DFT results

Within DD-RSH-CAM, Ta on Zn's site in Zn4SeS3 in P-43m (an ordered alloy) is found to have a PL band width W(300 K) for electron capture by the +2 state of 0.34 eV.

Rh on Mg's site in MgZn7Se8 in F-43m (an ordered alloy) was studied in DD-RSH-CAM, where its emission FWHM at 300 K for hole capture in charge state -1 equals 0.31 eV.

Within DD-RSH-CAM, Cr on Al's site in InAlP2 in P-4m2 (remark: this method missed its lab check on levels) is found to have a PL band width W(300 K) for electron capture by the 0 state of 0.30 eV.

A substitutional Bi impurity at the S site (Bi_S) in zinc-blende cadmium monosulfide in F-43m was studied in DD-RSH-CAM (remark: this method missed its lab check on levels), where its emission FWHM at 300 K for hole capture in charge state -1 equals 0.34 eV.

A substitutional P impurity at the S site (P_S) in sphalerite (zinc monosulfide) was studied in DD-RSH-CAM (remark: this method missed its lab check on levels), where its PL band width W(300 K) for electron capture by the 0 state equals 0.41 eV.

Co on Mg's site in MgZnO2 in Pmc21 (an ordered alloy) was studied in DD-RSH-CAM (remark: this method missed its lab check on levels), where its PL band width W(300 K) for electron capture by the +1 state equals 0.76 eV.

Within hybrid DFT (HSE06), a substitutional C impurity at the Zn site (C_Zn) in ordered Mg0.5Zn0.5Se in P-4m2 (an ordered alloy) is found to have an emission FWHM at 300 K for hole capture in charge state 0 of 0.49 eV.

A substitutional In impurity at the Ge site (In_Ge) in ordered GeSe0.75S0.25 in P-1 (an ordered alloy, on the 2i site with 1 S + 2 Se neighbours at a mean 2.53 Å) was studied in hybrid DFT (HSE06) (remark: a charge may not be stable; not checked against measurements), where its PL band width W(300 K) for electron capture by the 0 state equals 0.28 eV.

Fe on Mg's site in MgZn3Se4 in P-43m (an ordered alloy) was studied in hybrid DFT (HSE06) (remark: this method missed its lab check on levels), where its PL band width W(300 K) for electron capture by the +1 state equals 0.30 eV.

A substitutional Ti impurity at the Al site (Ti_Al) in ordered AlSb0.125As0.875 in F-43m (an ordered alloy, on the 16e site with 4 As neighbours at a mean 2.48 Å) was studied in DD-RSH-CAM (remark: this method missed its lab check on levels), where its emission FWHM at 300 K for hole capture in charge state -1 equals 0.22 eV.

Within DD-RSH-CAM, a substitutional Ge impurity at the P site (Ge_P) in ordered Ga0.25Al0.75P in P-43m (an ordered alloy) (remark: this method missed its lab check on levels) is found to have a PL band width W(300 K) for electron capture by the 0 state of 0.34 eV.

Within hybrid DFT (HSE06), a substitutional Ce impurity at the Al site (Ce_Al) in normal spinel magnesium aluminium oxide (remark: not checked against measurements) is found to have an emission FWHM at 300 K for hole capture in charge state 0 of 0.77 eV.

A substitutional vanadium impurity at the Ga site in corundum-type gallium sesquioxide was studied in DD-RSH-CAM (remark: this method missed its lab check on levels), where its emission FWHM at 300 K for hole capture in charge state 0 equals 0.75 eV.

Within DD-RSH-CAM, Li on Al's site in zinc-blende AlP in F-43m (remark: a charge may not be stable) is found to have a PL band width W(300 K) for electron capture by the -1 state of 0.35 eV.